compound  case  method  remark  result
pristine (100) surface of TiN  reaction MoCp2H2 → MoH2(C5H5)* + C5H5* (MoCp2H2 = bis(cyclopentadienyl)dihydridomolybdenum) at a full inhibitor layer of acetic acid (bound by AcOH → C2H3O2* + ½ H2; 5.6 per nm²), 1.78 nm² cell, gas at 10 Pa  transition-state theory on rev-vdW-DF2//r²SCAN+rVV10  not checked against measurements; from a constrained structure, not a true saddle; with estimated vibrations  log k (base 10, k in s⁻¹) for the surface reaction from the adsorbed state at 250 °C -34.6
bare (110) face of molybdenum  reaction [C4H9S]* + Hf(NMe2)4 → NMe2* + [C4H9S]Hf(NMe2)3 (Hf(NMe2)4 = tetrakis(dimethylamido)hafnium) at a full inhibitor layer of butanethiol (bound by BuSH → C4H9S* + ½ H2; 5.9 per nm²), 1.54 nm² cell, gas at 10 Pa  transition-state theory on rev-vdW-DF2//r²SCAN+rVV10  not checked against measurements; an inhibitor lifts off the surface, over an unknown barrier; from a constrained structure, not a true saddle; with estimated vibrations  log k (base 10, k in s⁻¹) for the surface reaction from the adsorbed state at 250 °C -56.1
amorphous SiO2 with 4.1 OH per nm²  reaction [C2H3O2]* + Ru(EtCp)2 → EtCp* + [C2H3O2]Ru(EtCp) (Ru(EtCp)2 = bis(ethylcyclopentadienyl)ruthenium) at a full inhibitor layer of acetic acid (bound by AcOH + OH* → C2H3O2* + H2O; 3.4 per nm²), 1.45 nm² cell, gas at 10 Pa  transition-state theory on rev-vdW-DF2//r²SCAN+rVV10  not checked against measurements; from a constrained structure, not a true saddle; one patch of a glass that a learned potential made; the slab has a lower form; with estimated vibrations  log k (base 10, k in s⁻¹) for the surface reaction from the adsorbed state at 250 °C -18.0
amorphous Al2O3 film surface with an areal OH density of 7.2/nm²  reaction O-H* + butanal → O-(butanal·H)*, 1.11 nm² cell, gas at 10 Pa  transition-state theory on rev-vdW-DF2//r²SCAN+rVV10  this method missed its lab check on sticking probabilities; includes a surface proton's move; one patch of a glass that a learned potential made; other bonds change too; the slab has a lower form; with estimated vibrations  log k (base 10, k in s⁻¹) for the surface reaction from the adsorbed state at 250 °C 3.3
amorphous TiO2 film surface with an areal OH density of 4.1/nm²  reaction Ru(C6H6)(chd) → Ru(C6H6)* + chd (Ru(C6H6)(chd) = (benzene)(1,3-cyclohexadiene)ruthenium), 1.46 nm² cell, gas at 10 Pa  transition-state theory on optB88-vdW//r²SCAN+rVV10  r2SCAN+rVV10 missed its lab check on sticking probabilities; a higher saddle may lie on the way; a lower path may exist; an upper limit; its electronic state is in doubt; one patch of a glass that a learned potential made; with estimated vibrations  log k (base 10, k in s⁻¹) for the surface reaction from the adsorbed state at 250 °C 2.3
bare Ru(0001)  reaction CCTBA → Co2(CO)6* + C6H10* (CCTBA = dicobalt hexacarbonyl tert-butylacetylene), 1.01 nm² cell, gas at 10 Pa  transition-state theory on rev-vdW-DF2//r²SCAN+rVV10  this method missed its lab check on sticking probabilities; a higher saddle may lie on the way; crowded by its periodic images; the adsorbed molecule has a nearly broken bond; the saddle covers only part of the step; the saddle may be that of another motion; with estimated vibrations  log k (base 10, k in s⁻¹) for the surface reaction from the adsorbed state at 250 °C 7.2
amorphous Si3N4 with 4.3 NH2 and 4.3 NH per nm²  reaction BuSH → SBu* + H* (by S-H scission, opening one of the surface's Si-N bonds; BuSH = butanethiol), 1.16 nm² cell, gas at 10 Pa  transition-state theory on optB88-vdW//r²SCAN+rVV10  r2SCAN+rVV10 missed its lab check on sticking probabilities; its edge-sharing tetrahedra may be unusually reactive; one patch of a glass that a learned potential made; the slab has a lower form; with estimated vibrations  log k (base 10, k in s⁻¹) for the surface reaction from the adsorbed state at 250 °C 4.0
amorphous Ta2O5 film surface with an areal OH density of 4.7/nm²  reaction Hf(NO3)4 → Hf(NO3)3* + NO3* (with one of the surface's OH pulled off it and onto the Hf), 1.27 nm² cell, gas at 10 Pa  transition-state theory on ωB97M-V//r²SCAN+rVV10  r2SCAN+rVV10 missed its lab check on sticking probabilities; one patch of a glass that a learned potential made; the slab has a lower form; with estimated vibrations  log k (base 10, k in s⁻¹) for the surface reaction from the adsorbed state at 250 °C -0.8
monoclinic ZrO2(-111), hydroxylated (4.5 bridging OH per nm²)  reaction O-[C4H12NSi]* + HfCl4 → O-HfCl3* + [C4H12NSi]Cl* at a full inhibitor layer of bis(dimethylamino)dimethylsilane (bound by SiMe2(NMe2)2 + H* → SiC4H12N* + C2H7N; 2.3 per nm²), less one molecule per cell,, 1.33 nm² cell, gas at 10 Pa  transition-state theory on ωB97M-V//r²SCAN+rVV10  not checked against measurements; with estimated vibrations  log k (base 10, k in s⁻¹) for the surface reaction from the adsorbed state at 250 °C -11.0
amorphous HfO2 film surface with an areal OH density of 6.7/nm²  reaction O-H* + HfCp2Me2 → O-Hf(C5H5)2Me* + CH4 (HfCp2Me2 = bis(cyclopentadienyl)dimethylhafnium) at a full inhibitor layer of aniline (bound by aniline + OH* → C6H6N* + H2O; 4.2 per nm²), 1.19 nm² cell, gas at 10 Pa  transition-state theory on HSE06-D3(BJ)//r²SCAN+rVV10  not checked against measurements; from a constrained structure, not a true saddle; one patch of a glass that a learned potential made; with estimated vibrations  log k (base 10, k in s⁻¹) for the surface reaction from the adsorbed state at 250 °C -45.3
bare (110) face of tungsten  reaction Mo(NtBu)2(NMe2)2 → Mo(NtBu)(NMe2)2* + NtBu* (Mo(NtBu)2(NMe2)2 = bis(tert-butylimido)bis(dimethylamido)molybdenum), 1.48 nm² cell, gas at 10 Pa  transition-state theory on rev-vdW-DF2//r²SCAN+rVV10  this method missed its lab check on sticking probabilities; other bonds change too; the saddle covers only part of the step; with estimated vibrations  log k (base 10, k in s⁻¹) for the surface reaction from the adsorbed state at 250 °C 10.3
bare (0001) face of cobalt  reaction MoCp2H2 → C10H11Mo* + H* (by C-H scission; MoCp2H2 = bis(cyclopentadienyl)dihydridomolybdenum), 0.84 nm² cell, gas at 10 Pa  transition-state theory on rev-vdW-DF2//r²SCAN+rVV10  this method missed its lab check on sticking probabilities; a higher saddle may lie on the way; crowded by its periodic images; the adsorbed molecule has a nearly broken bond; with estimated vibrations  log k (base 10, k in s⁻¹) for the surface reaction from the adsorbed state at 250 °C 9.4
amorphous Si2N2O with surface coverages of 1.7 nm⁻² for NH2, 3.4 nm⁻² for OH and 3.4 nm⁻² for NH  reaction O-H* + Ru(tmm)(CO)3 → O-Ru(CO)3(tmm·H)* (Ru(tmm)(CO)3 = tricarbonyl(trimethylenemethane)ruthenium) at a full inhibitor layer of (dimethylamino)trimethylsilane (bound by SiMe3(NMe2) + H* → SiC3H9* + C2H7N; 2.5 per nm²), 1.18 nm² cell, gas at 10 Pa  transition-state theory on ωB97M-V//r²SCAN+rVV10  not checked against measurements; from a constrained structure, not a true saddle; its edge-sharing tetrahedra may be unusually reactive; one patch of a glass that a learned potential made; the slab has a lower form; with estimated vibrations  log k (base 10, k in s⁻¹) for the surface reaction from the adsorbed state at 250 °C -23.5
disordered RuO2/Ru(0001) with 3.8 OH nm⁻², a stand-in for ruthenium's native oxide  reaction HfCl4 → HfCl3* + Cl* at a full inhibitor layer of acetylacetone (enol) (bound by Hacac + OH* → C5H7O2* + H2O; 2.5 per nm²), 1.57 nm² cell, gas at 10 Pa  transition-state theory on rev-vdW-DF2//r²SCAN+rVV10  not checked against measurements; its electronic state is in doubt; one patch of a glass that a learned potential made; with estimated vibrations  log k (base 10, k in s⁻¹) for the surface reaction from the adsorbed state at 250 °C 3.1
bare Cu(111)  reaction [C4H9S]* + Hf(NO3)4 → NO3* + [C4H9S]Hf(NO3)3 at a full inhibitor layer of butanethiol (bound by BuSH → C4H9S* + ½ H2; 6.1 per nm²), less one molecule per cell,, 1.48 nm² cell, gas at 10 Pa  transition-state theory on optB88-vdW//r²SCAN+rVV10  not checked against measurements; from a constrained structure, not a true saddle; the adsorbed precursor is ionized, so this holds only at about one per cell; the products lie above the transition state; with estimated vibrations  log k (base 10, k in s⁻¹) for the surface reaction from the adsorbed state at 250 °C -9.4
model native oxide of Cu: Cu2O(100), bridging OH coverage 5.6 per nm²  reaction O-H* + AlMe2(OiPr) → O-AlMe(OiPr)* + CH4 (AlMe2(OiPr) = isopropoxodimethylaluminium), 1.43 nm² cell, gas at 10 Pa  transition-state theory on HSE06-D3(BJ)//r²SCAN+rVV10  r2SCAN+rVV10 missed its lab check on sticking probabilities; includes a rearrangement of the surface; with estimated vibrations  log k (base 10, k in s⁻¹) for the surface reaction from the adsorbed state at 250 °C 7.8
AlN(0001) with 75% of the surface Al atoms bearing NH2 and 25% bearing NH3  reaction N-H* + Ru(cymene)(chd) → N-Ru(chd)(cymene·H)* (Ru(cymene)(chd) = (1,3-cyclohexadiene)(p-cymene)ruthenium), 1.00 nm² cell, gas at 10 Pa  transition-state theory on optB88-vdW//r²SCAN+rVV10  r2SCAN+rVV10 missed its lab check on sticking probabilities; a lower path may exist; crowded by its periodic images; the polar slab has an unscreened field; with estimated vibrations  log k (base 10, k in s⁻¹) for the surface reaction from the adsorbed state at 250 °C -11.1
bare C54-phase TiSi2(001)  reaction HfCpCl3 → HfCl3* + C5H5* (HfCpCl3 = trichloro(cyclopentadienyl)hafnium), 1.57 nm² cell, gas at 10 Pa  transition-state theory on rev-vdW-DF2//r²SCAN+rVV10  this method missed its lab check on sticking probabilities; a higher saddle may lie on the way; includes a rearrangement of the surface; other bonds change too; the slab has a lower form; with estimated vibrations  log k (base 10, k in s⁻¹) for the surface reaction from the adsorbed state at 250 °C 10.2
wurtzite CoO(0001) with 5.7 bridging OH per nm² (a model of native cobalt oxide)  reaction [C2H3O2]* + Hf(NMe2)4 → NMe2* + [C2H3O2]Hf(NMe2)3* (Hf(NMe2)4 = tetrakis(dimethylamido)hafnium) at a full inhibitor layer of acetic acid (bound by AcOH + OH* → C2H3O2* + H2O; 5.7 per nm²), less one molecule per cell,, 1.40 nm² cell, gas at 10 Pa  transition-state theory on HSE06-D3(BJ)//r²SCAN+rVV10  not checked against measurements; from a constrained structure, not a true saddle; other bonds change too; the top may be a constrained point on the way into the layer; with estimated vibrations  log k (base 10, k in s⁻¹) for the surface reaction from the adsorbed state at 250 °C -15.1
amorphous WO3 with 4.1 × 10¹⁴ OH/cm² (model of W native oxide)  reaction MoO2Cl2 → MoO2Cl* + Cl*, 1.46 nm² cell, gas at 10 Pa  transition-state theory on optB88-vdW//r²SCAN+rVV10  r2SCAN+rVV10 missed its lab check on sticking probabilities; one patch of a glass that a learned potential made; the saddle may be that of another motion; with estimated vibrations  log k (base 10, k in s⁻¹) for the surface reaction from the adsorbed state at 250 °C 10.2
amorphous MoO3 with 4.1 OH per nm² (a model of molybdenum's native oxide)  reaction [C4H9S]* + MoO2Cl2 → Cl* + [C4H9S]MoO2Cl at a full inhibitor layer of butanethiol (bound by BuSH + OH* → C4H9S* + H2O; 4.1 per nm²), less one molecule per cell,, 1.46 nm² cell, gas at 10 Pa  transition-state theory on optB88-vdW//r²SCAN+rVV10  not checked against measurements; from a constrained structure, not a true saddle; one patch of a glass that a learned potential made; with estimated vibrations  log k (base 10, k in s⁻¹) for the surface reaction from the adsorbed state at 400 °C 3.9